Formula	Symmetry	Method	ΔEf [eV atom⁻¹]
tetragonal Ta2Ru3Hg2	I4/mmm, tetragonal	DFT (r2SCAN)	-0.21
CrB-type LaGa	Cmcm, orthorhombic	DFT (r2SCAN)	-0.69
orthorhombic K2Li2BaNiAs2S2	Pmma, orthorhombic	DFT (r2SCAN)	-1.16
Mg3Mn2Ti5N10	P-1	DFT (r2SCAN)	-1.42
rhombohedral NiGaS2Cl	R3m, rhombohedral	r2SCAN+rVV10	-0.87
orthorhombic Sc4Pt7Si2	Pbam, orthorhombic	DFT (r2SCAN)	-1.26
monoclinic Sc15Zr21B4C36	Cm, monoclinic	DFT (r2SCAN)	-0.80
rhombohedral NdCo2Al	R-3m, rhombohedral	DFT (r2SCAN)	-0.18
KHgPdAlS4	I-4	hybrid DFT (HSE06)	-0.81
tetragonal tripotassium vanadate (K3VO4)	I-42m, tetragonal	DFT (r2SCAN)	-2.30
cubic Zn6SiCl16	I-43m, cubic	DFT (r2SCAN)	-1.40
tetragonal zirconium silicon selenide (ZrSiSe)	I4/mmm, tetragonal	r2SCAN+rVV10	-1.13
CdZnSeS	P2221	DFT (r2SCAN)	-0.83
Th5Be4Ga2Ge2Si3	Cmcm	DFT (r2SCAN)	-0.60
cubic Sr2P7I	P213, cubic	DFT (r2SCAN)	-0.81
monoclinic Ti3Pd2AuBN2	P2/m, monoclinic	DFT (r2SCAN)	-1.13
Y3CuO6	P-1	DFT (r2SCAN)	-3.07
trigonal MgWN2	P31, trigonal	DFT (r2SCAN)	-0.86
tetragonal TaMo7Ge4Si12	P4/mmm, tetragonal	DFT (r2SCAN)	-0.37
orthorhombic AgHfIrS4	Ima2, orthorhombic	r2SCAN+rVV10	-0.96
Ba3Ca2Si2N6	C2/c	DFT (r2SCAN)	-1.23
wolframite InTaO4	P2/c	DFT (r2SCAN)	-2.64
tetragonal Li2Mg3SnP4	I-42m, tetragonal	DFT (r2SCAN)	-0.63
monoclinic vanadium antimonate (VSbO4)	C2/c, monoclinic	r2SCAN+rVV10	-2.06
CsY5Ni4Bi4Te2	P3m1	r2SCAN+rVV10	-0.98
monoclinic Ta5Ni6Sn6	Cm, monoclinic	DFT (r2SCAN)	-0.23
monoclinic NiPd2Te2	P21/m, monoclinic	DFT (r2SCAN)	-0.28
hexagonal Zr4SiCN4	P63mc, hexagonal	DFT (r2SCAN)	-1.54
Sc3Ti3BTe2	P-62m	DFT (r2SCAN)	-0.76
NaNbS6	Cc	r2SCAN+rVV10	-0.78
hexagonal Sr3Ag2S4	P63mc, hexagonal	r2SCAN+rVV10	-1.67
triclinic Li3Nb16O32	P-1, triclinic	DFT (r2SCAN)	-2.67